First-principles data

Compound, Symmetry, Case, Method, Result
LiCsI2, P4/nmm, -, HSE06 hybrid DFT, computed widest gap near the Fermi level 4.529 eV; computed gap between filled and empty levels 4.529 eV
In2Ga4PAs5, Cm, "neutral Ga vacancy (site 3 of 4), 36-atom cell", r²SCAN+D3(BJ)-ATM, computed widest gap near the Fermi level 0.812 eV; computed gap between filled and empty levels 0.000 eV
GaIn5F8, I-4, -, DD-r²SCANH, computed widest gap near the Fermi level 3.850 eV; computed gap between filled and empty levels 3.850 eV
Sr2B2S5, P1, "P at the S position (P_{S}) (site 5 of 5), on 1 of 20 sublattice sites", sX-LDA, computed widest gap near the Fermi level 1.490 eV; computed gap between filled and empty levels 1.490 eV; net spin moment of the cell 1 μB; largest spin moment on one atom 0.377 μB